Computed values

crystal, space group, method, electron effective mass [m_0]
CoCrF6, P-1, r²SCAN+U, 11.00
Cu2GeO3, Cc, r2SCAN, 0.70
C10H8CaF4O6, C2/c, r²SCAN+rVV10, 3.50
La3O4Br, Cmcm, r2SCAN, 0.71
C6H3Br3N2, Pca2_1, r²SCAN+rVV10, 2.30
calcium amidoborane, C2, r²SCAN+rVV10, 0.71
Rb2HgMnBr6, C2/m, r²SCAN+U+rVV10, 0.37
Li2AcInO4, I-42m, r2SCAN, 0.42
Ba2PuTcO6, Fm-3m, r2SCAN, 47.00
KPaSb2, R-3m, r²SCAN+rVV10, 10.00
In3CrF6, R-3, r²SCAN+U, 0.80
RbTaMoO6, Imma, r2SCAN, 2.40
LiTlPm2S4, Cmcm, r²SCAN+rVV10, 0.67
K2MgV2O7, P4_2/mnm, r2SCAN, 32.00
BeAl2S4, I-42m, r2SCAN, 0.41
MgAl2VO6, P1, r²SCAN+U, 7.20
Na2TiSiS5, Cmc2_1, r2SCAN, 2.10
K2Li(SCN)3, Pna2_1, r2SCAN, 3.90
C3H8NO6PZn, P2_1/c, r²SCAN+rVV10, 0.96
C17H15NO2S, P-1, r²SCAN+rVV10, 4.70
Tl2SnI4, Cmmm, r²SCAN+rVV10, 0.49
TlSiF5, Imm2, r2SCAN, 0.76
C15H19ClN2OS, P-1, r²SCAN+rVV10, 4.80
trichlorosulfonium tetrachloroaluminate, Pc, r²SCAN+rVV10, 19.00